Formula  Space group  Functional  Remark  Result
Tl3Ho2BiTe6  C2/m  r²SCAN+rVV10  4f levels left out  calculated energy gap including spin-orbit interaction 0.00 eV
Cl6 In1 Nd1 Pb1  P-31c, trigonal  r²SCAN+rVV10  4f levels left out  calculated energy gap including spin-orbit interaction 3.01 eV; calculated smallest same-k valence-to-conduction gap with SOC 3.06 eV
Co2 Pt2 V3  Cmmm, orthorhombic  DFT-r2SCAN  -  calculated energy gap including spin-orbit interaction 0.00 eV